[RPBE//rev-vdW-DF2] atomic O adsorbed on Ru(0001) precovered with 1.9 (EtCp) per nm², 1.59 nm² cell (remark: the same calculation in rev-vdW-DF2 missed its lab check on clean surfaces; the clean surface's cell may differ in width): adsorption energy relative to that on the clean surface (positive = destabilized) = 0.43 eV